DFT results

Crystal, Space group, System, Theory, Remark, Result
B2 PdCu, -, -, PBE, -, "average band velocity magnitude at E_F 3.726 10⁵ m/s; Drude ħω_p (rms average over x, y and z) 5.759 eV; ⟨ρλ⟩ (orientational average) 9.456 10⁻¹⁶ Ω m²"
L11 PtCu, -, -, r2SCAN, -, average band velocity magnitude at E_F 8.046 10⁵ m/s
intermetallic ZnIn2, "Fm-3m, cubic", -, r2SCAN, doubtful, average band velocity magnitude at E_F 13.83 10⁵ m/s
cubic rhenium(VI) oxide, -, external pressure of 20 GPa, rev-vdW-DF2, -, average band velocity magnitude at E_F 8.941 10⁵ m/s
strontium monosilicide, "Cmcm, orthorhombic", at the lattice parameters of BaSi, PBEsol, doubtful, average band velocity magnitude at E_F 3.686 10⁵ m/s
intermetallic TiMoCu2, "P-6m2, hexagonal", at the lattice parameters of TiTaCu2, r2SCAN, doubtful, average band velocity magnitude at E_F 2.645 10⁵ m/s
vanadium niobium carbide (VNbC), "P3m1, trigonal", at the lattice parameters of TaNbC, LDA, doubtful, average band velocity magnitude at E_F 2.028 10⁵ m/s
titanium monosulphide, "P-6m2, hexagonal", -, PBE, -, average band velocity magnitude at E_F 2.348 10⁵ m/s